Calculated properties

Q: What does DFT (r2SCAN) give for Bi at the Σ5 (310)[001] symmetric tilt grain boundary in fcc Cu (one solute atom per 0.81 nm²) (remark: only its sign was checked against measurements)?
A: The free-surface minus interface segregation energy per solute atom (Rice-Wang, negative = embrittling), with the solute at its as-cleaved surface site is -1.28 eV and the change in work of separation per unit area (solute left in its as-cleaved position) is -0.25 J m⁻².